Calculated properties

[r2SCAN meta-GGA] GdScO3 (space group P63/mmc, #194): mean Bader charge (Gd) = 2.16 e, mean Bader charge (Sc) = 2.07 e, mean Bader charge (O) = -1.41 e